Calculated properties

cubic Al3Sc in Pm-3m, hydrogen atoms inserted at random interstitial positions, defect-to-lattice-site ratio 12.0:100, initialized at the site selected by a machine-learned force field
functional: r²SCAN on PBEsol geometries
remark: the interstitials may not be on their most stable site
per-interstitial energy change if relaxed from the site found by a DFT search instead: 0.03 eV